Calculated properties

| formula | symmetry | case | method | remark | result | measured |
|---|---|---|---|---|---|---|
| orthorhombic PdS2 | - | 2D sheet, thickness 1 layer | rVV10 | - | electron affinity 4.5 eV | - |
| wurtzite ZnTe | - | (11-20) slab, 6.5 Å slab | WC | doubtful: it includes the strain energy of another functional's geometry | surface energy 0.3 J/m2 | ZnTe (F-43m): surface energy 0.56 J/m² ((110) face, fracture energy, fracture experiments) |
| Ti4Pt3NiSi8 | Pm, monoclinic | neutral titanium-site vacancy (next to 2 Pt and 6 Si), pure-element reservoirs, 32-atom supercell | PET-OMAD-S (machine-learned potential) | - | formation energy 2.1 eV | - |
| Ag2PbGeS4 | Aem2, orthorhombic | - | PBEsol | - | formation energy -0.2 eV/atom | Ag2PbGeS4 (phase not stated): formation enthalpy -303.6 kJ/mol, or -0.3933 eV/atom (298 K, saturated solid solution based on the compound, extrapolated from 240-290 C, EMF) |
| SnGeBi4Te8 | C2/m | sheet, 2 layers | HSE06@PBE | - | ionization potential 5.0 eV | - |
| Ge2N2O | Cmc21, orthorhombic | (010) slab, 11.6 Å slab | PBE | doubtful: it includes the strain energy of another functional's geometry | surface energy 1.4 J/m2 | - |
| Hf3ZrN4 | Pm-3m, cubic | - | WC | - | density of states within about 0.4 eV of the Fermi level 0.299 states/eV per atom | - |
| Cr2Si2TeS5 | - | 2D sheet | rSCAN | not the ground state; doubtful | ionization potential 5.8 eV | - |
| CoPd2Ni | Pmmm, orthorhombic | (110) slab, 4.3 Å slab | PBEsol | - | magnetic moment 0.8 μB/atom | - |
| KNaGa3 | I4/mmm, tetragonal | - | LDA | - | bulk modulus 32 GPa | - |
| NbWTe4 | P-6m2 | neutral W vacancy, 24-atom cell, from the pure elements | rev-vdW-DF2 | - | formation energy 2.2 eV | - |
| Ag3In2BiO6 | C2/m, monoclinic | - | PBE+D3 | - | longitudinal speed of sound in a polycrystal 4.304 km/s; transverse speed of sound in a polycrystal 1.726 km/s; elastic Debye temperature 228.8 K | - |
| rhombohedral WS2 | - | 2D sheet, thickness 1 layer | vdW-DF-cx | - | electron affinity 3.8 eV | - |
| ilmenite-type ZnTiO3 | R-3, rhombohedral | - | HSEsol | - | computed widest gap near the Fermi level 4.761 eV; computed gap between filled and empty levels 4.761 eV | band gap 3.1 eV |
| In3Sb3SeS5Te3 | - | 2D sheet | PBE+D3 | doubtful | electron affinity 5.2 eV | - |
| MoSeTe | R3m, rhombohedral | 2D sheet, 3 layers thick | LDA | doubtful | electron affinity 5.1 eV | - |
| alpha-Li3N | - | - | HSE06@PBE | - | computed band gap 2.1 eV | band gap 2.2 eV (300 K) |
| LaYRu6B4 | P6/mmm | - | r2SCAN | - | volume 13 Å³/atom | - |
| Al2GeSiO7 | Cm, monoclinic | - | rigid-ion Morse (force field) | - | volume 10 Å³/atom | - |
| Ga7AlAs8 | Pm | Te substituting for As (site 1 of 6), 1 in 16 | LDA | doubtful: it includes the strain energy of another functional's geometry | substitution energy 0.9 eV | - |
| SiGe | Cmc21 | neutral Ge-on-Si antisite, under +2.4% of biaxial strain in the (10-10) plane, 32-atom cell, Ge-rich | rSCAN | doubtful: it includes the strain energy of another functional's geometry | formation energy 0.0 eV | - |
| ThRu2B2 | Fddd, orthorhombic | (001) slab, 5.0 Å slab | PET-MAD-S 1.6 (machine-learned potential) | - | surface energy 2.1 J/m2 | - |
| AlVO4 | I-4m2, tetragonal | lead substitutional on aluminum, 1 in every 5 substituted | PBE | - | net spin moment of the cell 0.966 μB; largest spin moment on one atom 0.139 μB | - |
| Ti5C2N3 | R-3m | B substituting for C, 25% B | PBE | - | density of states within about 0.4 eV of the Fermi level 0.348 states/eV per atom | - |